Calculated properties

Q: What does PBE+D3 give for a free-standing 2D crystal of AlCl3 (No. 12) (2 layers)?
A: The ionisation energy is 7.8 eV.